B2GP-PLYP-D3(BJ)//ωB97X-D3(BJ) run on gaseous RuMe⁺, quintet, cation of: methylruthenium (remark: a ground state's spin is unsure) finished: electronic energy of the triplet relative to the quintet = 0.33 eV
harmonic transition-state theory on rev-vdW-DF2 run on reaction CHC* + O* → C2* + OH* on the Rh(211) surface (remark: this method missed its lab check on barriers) finished: log10 of the forward rate constant in s⁻¹ (200 °C, per site at unit coverages) = -7.1, log10 of the forward rate constant in s⁻¹ (300 °C, per site at unit coverages) = -3.5, log10 of the forward rate constant in s⁻¹ (400 °C, per site at unit coverages) = -1.0, log10 of the backward rate constant in s⁻¹ (300 °C, per site at unit coverages) = -1.5
PBE0-D3(BJ) run on gaseous [InH2(OH)]2 finished: dipole moment = 0.01 D, HOMO energy = -7.89 eV, calculated HOMO-LUMO gap = 6.87 eV, zero-point energy = 139.6 kJ/mol, standard entropy at 298 K = 372 J/(mol K), harmonic wavenumber of the strongest infrared band = 1851 cm-1
r2SCAN on HSE06 geometries run on baddeleyite (ZrO2), La atom occupying a Zr lattice site (La_{Zr}), charge 0, spin 1/2, about C1 symmetry, nucleus: Zr with 7 O at 2.06 to 2.26 Å, 6.83 Å from the atom with the most spin (remark: a lower, rearranged state exists) finished: quadrupole coupling eQVzz/h of ⁹¹Zr = -22.0 MHz, net spin on the atom (in its Voronoi cell) = 0.000 electrons
optB88-vdW//r2SCAN+rVV10 run on amorphous SiO2 film surface with an areal OH density of 4.1/nm², reaction [C6H5O3P]H* + MoCl5 → [C6H5O3P]MoCl4* + HCl at a full inhibitor layer of phenylphosphonic acid (bound by PhPO3H2 + OH* → PC6H6O3* + H2O; 3.4 per nm²), less one molecule per cell,, 1.45 nm² cell (remark: not checked against measurements; from a constrained structure, not a true saddle; one patch of a glass that a learned potential made; the products lie above the transition state; the slab has a lower form) finished: transition-state energy (relative to the separated reactants) = -0.56 eV
r2SCAN+rVV10 run on amorphous HfO2 film surface with an areal OH density of 6.7/nm², inhibitor layer of butylamine (bound by BuNH2 + OH* → C4H10N* + H2O), 1.19 nm² cell (remark: this method missed its lab check on layers' densities and losses; one patch of a glass that a learned potential made; the full layer is unfavourable at 200 °C and 100 Pa) finished: reaction energy per added molecule (from 3.3 to 4.2 per nm²) = 0.42 eV, reaction energy per added molecule (from 4.2 to 5 per nm²) = 1.11 eV
DD-PBE0 on HSE06 geometries run on Si, Co on a lattice site (Co_{Si}), charge 0, spin 1/2, about C3v symmetry, nucleus: Si with 4 Si at 2.35 to 2.38 Å, 3.81 Å from the atom with the most spin, mean of 6 alike (remark: not fully relaxed; may be spin-contaminated; the isotropic part lacks core polarization) finished: isotropic ²⁹Si hyperfine coupling a = 1.59 MHz, axial ²⁹Si hyperfine coupling b (A∥ = a + 2b) = 0.96 MHz
r2SCAN-D4//ωB97X-D3(BJ) run on the gas-phase dissociative ionization e⁻ + CuCl2 → CuCl⁺ + Cl + 2 e⁻ (remark: not checked against measurements; the double hybrid and the other functionals disagree) finished: thermochemical threshold energy at 0 K = 13.03 eV
ωB97M-V//ωB97X-D3(BJ) run on gas-phase dissociative ionization e⁻ + SnMe2(OH)2 → SnMe(OH)2 + CH3⁺ + 2 e⁻ (remark: not checked against measurements) finished: thermochemical threshold energy at 0 K = 12.64 eV
r2SCAN+rVV10 run on polar o-ZrO2 with 9.38% of the cations replaced by Ce, stress-free, one quasi-random Zr29Ce3O64 cell, uniform polarization reversal with the polar and spacer layers swapping roles finished: volume per cation site (at the transition state) = 34.63 Å³, calculated band gap (at the transition state) = 2.5 eV
HSE06 run on A15 Mo3Ir, r2SCAN structure (remark: the lattice has imaginary phonons at 295 K in one or more functionals) finished: product ρλ of resistivity and mean free path (constant mean free path) = 10.5 ×10⁻¹⁶ Ω m²
PBEsol run on Al6 cluster on freestanding monolayer MoS2 with one in 16 top S atoms missing, unreacted with the surface (remark: the same calculation in r2SCAN+rVV10 missed its lab check; the flat form isn't level) finished: energy of the heaped or upright form less the flat-lying form = -0.10 eV